Simulation summary

compound & space group & measured & functional & result \\
\hline
Ir7Pt & R-3m & - & r2SCAN+rVV10 & D_calc 22.51 g/cc; E_compound − E_competing phases 18 meV atom⁻¹; E_coh per atom 7.39 eV per atom; density of states at the Fermi energy 0.99 per eV per atom \\
Zr3ZnS & Cmcm & - & DFT (r2SCAN) & D_calc 6.25 g/cc; E_compound − E_competing phases 7 meV atom⁻¹; E_coh per atom 5.17 eV per atom; density of states at the Fermi energy 0.85 per eV per atom \\
YAlN2 & Pna21 & - & DFT (r2SCAN) & D_calc 4.36 g/cc; E_compound − E_competing phases 183 meV atom⁻¹; E_coh per atom 5.93 eV per atom \\
BaTa2O6 & P-31m & BaTa2O6 (hexagonal, P6/mmm): density = 7.65 g/cm³ (experimental density) & DFT (r2SCAN) & D_calc 7.02 g/cc; E_compound − E_competing phases 17 meV atom⁻¹; E_coh per atom 7.15 eV per atom \\
TiMo4 & R-3m & - & DFT (r2SCAN) & D_calc 9.19 g/cc; E_compound − E_competing phases -13 meV atom⁻¹; E_coh per atom 5.58 eV per atom; density of states at the Fermi energy 0.46 per eV per atom \\
Ti10Sn3Sb3 & P-62m & - & r2SCAN+rVV10 & D_calc 6.65 g/cc; E_compound − E_competing phases 16 meV atom⁻¹; E_coh per atom 4.75 eV per atom; density of states at the Fermi energy 0.52 per eV per atom \\
CdBeO2 & I-42d & - & DFT (r2SCAN) & D_calc 6.15 g/cc; E_compound − E_competing phases 108 meV atom⁻¹; E_coh per atom 4.65 eV per atom \\
SnSe2 & Fdd2 & SnSe2 (P-3m1): cohesive energy = 3.03 eV per atom (heats of formation); SnSe2 (trigonal, P-3m1): density = 6.01 g/cm³ & DFT (r2SCAN) & D_calc 4.25 g/cc; E_compound − E_competing phases 41 meV atom⁻¹; E_coh per atom 3.16 eV per atom \\
DyCd2 & P6/mmm & - & DFT (r2SCAN) & D_calc 8.93 g/cc; E_compound − E_competing phases -30 meV atom⁻¹; density of states at the Fermi energy 0.65 per eV per atom \\
Hf3Se2 & I4/mmm & - & r2SCAN+rVV10 & D_calc 10.91 g/cc; E_compound − E_competing phases 39 meV atom⁻¹; E_coh per atom 6.18 eV per atom; density of states at the Fermi energy 0.30 per eV per atom \\
InGeSe3 & R-3 & - & DFT (r2SCAN) & D_calc 5.26 g/cc; E_compound − E_competing phases -32 meV atom⁻¹; E_coh per atom 3.29 eV per atom \\
AgZnInSe3 & Cm & - & r2SCAN+rVV10 & D_calc 5.63 g/cc; E_compound − E_competing phases 18 meV atom⁻¹; E_coh per atom 3.18 eV per atom \\
ScSbSe3 & R3m & - & r2SCAN+rVV10 & D_calc 5.24 g/cc; E_compound − E_competing phases 41 meV atom⁻¹; E_coh per atom 4.10 eV per atom \\
chalcopyrite CuAlSe2 & - & density = 4.7 g/cm³ (chalcopyrite) & DFT (r2SCAN) & D_calc 4.78 g/cc; E_compound − E_competing phases -38 meV atom⁻¹; E_coh per atom 3.90 eV per atom \\
y-Y2Si2O7 & - & Y2Si2O7 (β, C2/m): density = 4.02 g/cm³ (theoretical (X-ray) density) & DFT (r2SCAN) & D_calc 4.06 g/cc; E_compound − E_competing phases 6 meV atom⁻¹; E_coh per atom 6.91 eV per atom \\
Mg2MnWO6 & R3 & - & r2SCAN+U & D_calc 5.86 g/cc; E_compound − E_competing phases 17 meV atom⁻¹ \\
Sc2OSe2 & Pnma & - & DFT (r2SCAN) & D_calc 4.68 g/cc; E_compound − E_competing phases 60 meV atom⁻¹; E_coh per atom 5.73 eV per atom \\
Rb4PbP2Se8 & Ibam & Rb4PbP2Se8 (orthorhombic): density = 4.39 g/cm³ (X-ray) & r2SCAN+rVV10 & D_calc 4.48 g/cc; E_compound − E_competing phases -9 meV atom⁻¹; E_coh per atom 3.23 eV per atom \\
inverse spinel Zn2SnO4 & Imma & Zn2SnO4 (spinel, Fd-3m): density = 6.393 g/cm³ (X-ray density) & DFT (r2SCAN) & D_calc 6.40 g/cc; E_compound − E_competing phases 17 meV atom⁻¹; E_coh per atom 4.19 eV per atom \\
ScZrSn & P63/mmc & - & DFT (r2SCAN) & D_calc 6.40 g/cc; E_compound − E_competing phases 44 meV atom⁻¹; E_coh per atom 4.91 eV per atom; density of states at the Fermi energy 0.98 per eV per atom \\
Ba4Bi3O10 & I4/mmm & - & DFT (r2SCAN) & D_calc 7.49 g/cc; E_compound − E_competing phases 23 meV atom⁻¹; E_coh per atom 4.61 eV per atom; density of states at the Fermi energy 0.15 per eV per atom \\
Ca2VO3 & Immm & - & r2SCAN+U & D_calc 4.01 g/cc; E_compound − E_competing phases 42 meV atom⁻¹ \\
GdFeO3-type BiRhO3 & - & - & DFT (r2SCAN) & D_calc 9.82 g/cc; E_compound − E_competing phases 26 meV atom⁻¹; E_coh per atom 4.32 eV per atom \\
Mg2Ni3Sn2 & R3m & - & r2SCAN+rVV10 & D_calc 6.94 g/cc; E_compound − E_competing phases -26 meV atom⁻¹; E_coh per atom 3.90 eV per atom; density of states at the Fermi energy 0.49 per eV per atom \\
TaV5C4 & C2/m & - & DFT (r2SCAN) & D_calc 7.43 g/cc; E_compound − E_competing phases 111 meV atom⁻¹; E_coh per atom 6.71 eV per atom; density of states at the Fermi energy 0.51 per eV per atom \\
ZnAl2 & P-3m1 & - & DFT (r2SCAN) & D_calc 4.27 g/cc; E_compound − E_competing phases 24 meV atom⁻¹; E_coh per atom 2.86 eV per atom; density of states at the Fermi energy 0.33 per eV per atom \\
LaPtIn & P-62m & - & DFT (r2SCAN) & D_calc 10.35 g/cc; E_compound − E_competing phases -62 meV atom⁻¹; E_coh per atom 5.11 eV per atom; density of states at the Fermi energy 0.79 per eV per atom \\
MgAu2 & I4/mmm & - & r2SCAN+rVV10 & D_calc 13.39 g/cc; E_compound − E_competing phases 12 meV atom⁻¹; E_coh per atom 3.59 eV per atom; density of states at the Fermi energy 0.29 per eV per atom \\
PbS2 & Fd-3m & - & DFT (r2SCAN) & D_calc 5.68 g/cc; E_compound − E_competing phases 374 meV atom⁻¹; E_coh per atom 2.98 eV per atom \\
Na2SO4-V & - & density = 2.7 g/cm³ (thenardite), cohesive energy = 687.7 kcal/mol (standard atomization enthalpy) & DFT (r2SCAN) & D_calc 2.72 g/cc; E_compound − E_competing phases -145 meV atom⁻¹; E_coh per atom 4.31 eV per atom \\
LiHoSe2 & R-3m & - & DFT (r2SCAN) & D_calc 5.99 g/cc; E_compound − E_competing phases -55 meV atom⁻¹ \\
Cu3Au-type Pt3Pb & - & - & DFT (r2SCAN) & D_calc 19.16 g/cc; E_compound − E_competing phases 41 meV atom⁻¹; E_coh per atom 5.06 eV per atom; density of states at the Fermi energy 0.29 per eV per atom \\